Computed values

At the r2SCAN+U+rVV10 level, MnFe6Sc4GaO18 (P21/c) shows a K$_0$ of 189 GPa.
At the r2SCAN+U level, LiHg$_2$Ni$_4$AlO$_8$ (P2/m, No. 10) shows a K$_0$ of 154 GPa.
At the r²SCAN level, Al(AsF$_6$)F$_2$ (C2/m, No. 12) shows a K$_0$ of 42 GPa.
According to r²SCAN, ThOs$_4$B$_4$ (P4$_2$/n, No. 86) has a K$_0$ of 288 GPa.
At the r²SCAN level, Mn$_4$AsPo$_3$ (P$\bar{6}$m2, No. 187) shows a K$_0$ of 53 GPa.
At the GGA-PBEsol level, FeNi$_3$GaGe$_3$ (Pm, No. 6) shows a K$_0$ of 151 GPa.
According to r2SCAN+U, copper(II) titanate (Cc, No. 9) has a K$_0$ of 156 GPa.
At the r²SCAN level, LiCr$_4$AlC$_2$ (Pmma, No. 51) shows a K$_0$ of 110 GPa.
At the r2SCAN+rVV10 level, Ag$_2$BiIO$_6$ (R3, No. 146) shows a K$_0$ of 80 GPa.
At the r²SCAN level, Zr$_2$P$_3$NO$_{13}$ (Cc, No. 9) shows a K$_0$ of 110 GPa.
According to r2SCAN+rVV10, KSb (P2$_1$/c, No. 14) has a K$_0$ of 18 GPa.
According to r²SCAN, Ca$_3$Fe$_3$As$_5$P (P$\bar{1}$, No. 2) has a K$_0$ of 62 GPa.
According to r²SCAN, MgFeRuSi (F$\bar{4}$3m, No. 216) has a K$_0$ of 160 GPa.
According to r²SCAN, Y$_6$MnTe$_2$ (P$\bar{6}$2m, No. 189) has a K$_0$ of 55 GPa.
At the r²SCAN level, TiWC2 (P63/mmc) shows a K$_0$ of 333 GPa.
According to r²SCAN, Mn3MoN4 (P-43m) has a K$_0$ of 129 GPa.